Formula; Space group; Method; Computed least direct gap [eV]
monoclinic Pb2MnSiO6; P21; r2SCAN+U; 2.30